Formula, Symmetry, Theory, DOS(E_F) [per eV per atom]
Y3InO, P6_3/mmc, r2SCAN meta-GGA, 0.49
Sr2Pd6SnB, R-3m, r2SCAN meta-GGA, 0.39
Mg3Ni6Si5, Pmmn, r2SCAN meta-GGA, 0.50
Zn2InGa2, I4/mmm, r2SCAN meta-GGA, 0.28
Gd2Ni12As7, P-6, r2SCAN meta-GGA, 0.51
Ca2AlGe2, C2/m, r2SCAN meta-GGA, 0.15
Mg2TiPd9, P4/mmm, r2SCAN meta-GGA, 0.85
SrSn2P2, R-3m, r²SCAN+rVV10, 0.029
La5Ge3P, P6_3/mcm, r2SCAN meta-GGA, 0.055
Pt2PdIn, P2_1/m, r2SCAN meta-GGA, 0.38
ScPd5Zn2, I4/mmm, r2SCAN meta-GGA, 0.37
Na2Pt3Ga, R-3m, r2SCAN meta-GGA, 0.34